Computed values

Calculations on Sc2S [P6_3/mmc] with rMS-RPBEl yield a density of states within about 0.2 eV of the Fermi level of 1.637 states/eV per atom.
With vdW-DF-cx, we obtain for Zr2Mo2C3 [R-3m] a density of states within about 0.2 eV of the Fermi level of 0.389 states/eV per atom.
With DFT-HSE06, we obtain for A15 Cr3Pt [Pm-3n] (at 3 GPa) a density of states within about 0.2 eV of the Fermi level of 0.983 states/eV per atom.
Calculations on PbGe9 [R3m] with LAK yield a density of states within about 0.2 eV of the Fermi level of 0.058 states/eV per atom.
With DFT-HSE06, we obtain for YScP2 [R-3m] a density of states within about 0.2 eV of the Fermi level of 0.066 states/eV per atom.
With DFT-r2SCAN, we obtain for NiAs-type AlAs [P63/mmc] (+1.2% biaxial strain in the (0001) plane) a density of states within about 0.2 eV of the Fermi level of 0.133 states/eV per atom, an energy relative to the unstrained cell of 2.885 meV/atom and a mean in-plane stress, positive in tension of 2.211 GPa.
Calculations on TiRh4Zn2Al [P4/mmm] with LDA+SOC yield a density of states within about 0.2 eV of the Fermi level of 0.230 states/eV per atom.
With DFT (LDA), we obtain for InAl3N3Sb [Pm] a density of states within about 0.2 eV of the Fermi level of 0.176 states/eV per atom.